Computed values

compound	symmetry	system	method	remark	result
YScInAl	F-43m, no. 216	(110) surface, 12.5 Å thick film	LDA	doubtful: it includes the strain energy of another functional's geometry	surface formation energy 1.25 J/m^2
TaMo3S4Te4	Pm, no. 6	tellurium-site iodine (site 3 of 4), substitution level 1/8	r²SCAN	-	density of states N(E) averaged over approximately EF ± 0.4 eV 0.230 states/eV per atom
Hf3Ta2Ge3	P63/mcm	neutral Ta vacancy, 32-atom cell, from the pure elements	PBEsol	-	formation energy 1.64 eV
Si4C3Ge	Pmc21, no. 26	(010) surface, 11.3 Å thick film	r²SCAN	-	E_vac − E_CBM 4.66 eV
In2Ga2S3Se3	C2, no. 5	(100) surface, 19.0 Å thick film	r²SCAN	-	E_vac − E_CBM 5.34 eV
Mg2Pb2SnS5	R3m	(11-20) surface, 7.9 Å film	vdW-DF2	doubtful: the cells may differ in a second way, such as a distortion that only some of them made, so their differences needn't come from the stated change	E_vac − E_CBM 3.55 eV
Ru2CuAl3	-	thin (010)-oriented layer, t_film ≈ 12 Å, surface ∥ parent {110}_cubic, outermost Ru → W	HSE06	-	calculated band gap Eg 0.00 eV
LaScNiS3	P21/m, no. 11	(010) surface, 7.5 Å thick film	HSE06	-	E_vac − E_CBM 3.38 eV
Sc2TeSe	R-3m	(10-10) surface, 11.4 Å film	r2SCAN+D3(BJ)	doubtful: it includes the strain energy of another functional's geometry	surface formation energy 1.12 J/m^2
CaFe2BiO6	R3, no. 146	iron-site manganese (site 2 of 2), 25% Mn-doped	HSEsol	-	cell spin magnetic moment 17 Bohr magnetons; highest spin magnetic moment among all atomic sites 4.022 Bohr magnetons
Ti3WAl2	P4/mmm	Cr substituting for W, 1 in 4	r²SCAN	-	density of states N(E) averaged over approximately EF ± 0.4 eV 0.646 states/eV per atom
RbAlPH	P63mc	(11-20) surface, 4.0 Å film	HSE06	-	calculated band gap Eg 3.05 eV
Hf2Co2Au	P4/mbm, no. 127	(100) surface, 3.5 Å thick film	HSE06	doubtful	spin polarisation near the Fermi level 18.65 %
Pd2AuZn	P4/mmm, no. 123	-	WC	-	calculated band gap Eg 0.00 eV
Sr2Ag	-	thin (101)-oriented layer, ca. 10 Å thick, outermost strontium exchanged for barium	optB88-vdW	-	E_vac − EF 2.61 eV
MgZrN2	-	(001) film, about 11 Å thick ({11-20} on the underlying hexagonal axes), with Ca for the outermost Mg	HSE06	-	E_vac − E_CBM 1.35 eV